First-principles data

Within r2SCAN+rVV10, LiCa3 (R-3m, no. 166) is found to have a heat of formation of 0.0 eV/atom.
Within r2SCAN+rVV10, SbH2AsO6 (P1, no. 1) is found to have a heat of formation of -1.3 eV/atom.
PtVO4 (I41md) was studied in r²SCAN, where its heat of formation equals -1.7 eV/atom.
CsAuS3 (C2/c, no. 15) was studied in r2SCAN+rVV10, where its heat of formation equals -0.5 eV/atom.